DFT results

According to DFT-PBEsol, rhombohedral GeO3Sn (R3m, no. 160) has a formation energy of -1.42 eV per atom. At the MACE-MPA-0 (machine-learned potential) level, cubic CoFeTiV (F-43m, no. 216) shows a lowest optical phonon at the zone centre (negative if imaginary) of 167.7 cm⁻¹. According to hybrid DFT (HSE06), cubic GaP (Pa-3, no. 205) (at the lattice parameters of GaAs) has a theoretical smallest direct gap of 0.607 eV. Experimentally, unstrained GaP (F-43m) has a smallest direct gap of 2.88 eV (0 K, optical absorption). At the hybrid DFT (HSE06) level, wurtzite BeO (P63mc) shows a theoretical smallest direct gap of 9.622 eV and a hole mass (harmonic mean over directions) of 0.940 m_e. Measurements on it find a band gap of 10.6 eV. At the DFT-PBEsol level, monoclinic AsB6P5 (Cm, no. 8) (shear strain of +1.12% between the [001] and [010] directions) shows an electron effective mass of 0.31 electron masses. At the mBJ level, Li8SnGeO8 (Amm2) shows a theoretical band gap of 5.28 eV. At the hybrid DFT (HSE06) level, LiGeBiTe3 (P3m1) shows a volume of 28.7 Å³ per atom. At the hybrid DFT (HSE06) level, orthorhombic Al6CuRu2 (Immm, no. 71) (at the lattice parameters of Ag2CuAl6) shows a theoretical band gap of 0.00 eV. At the DFT (r2SCAN) level, orthorhombic Fe3PtZr8 (C222, no. 21) (shear strain of +2.4% between the [001] and [010] directions) shows a mean distance to the nearest neighbour of 2.684 Å, a shortest distance from Zr to its first shell of neighbours of 2.623 Å and a longest distance from Zr to its first shell of neighbours of 2.842 Å. According to BEEF-vdW, hexagonal CHfIn2 (P63/mmc, no. 194) has an elastic constant C33 of 164.3 GPa, an elastic constant C44 of 28.36 GPa, a Poisson's ratio (Hill average) of 0.343, a longitudinal speed of sound in a polycrystal of 3.832 km/s, a transverse speed of sound in a polycrystal of 1.874 km/s and an elastic Debye temperature of 235.0 K. At the PET-OMat-S (machine-learned potential) level, CuGa4AlTe8 (P-42m) (-1.5% uniaxial strain along [001]) shows a volume of 31.1 Å³ per atom. At the rVV10 level, hexagonal Mn3Nb2V (P63/mmc, no. 194) (parallel spin alignment) shows a density of states within about 0.4 eV of the Fermi level of 1.395 states/eV per atom and a spin polarisation near the Fermi level of 11.89 %.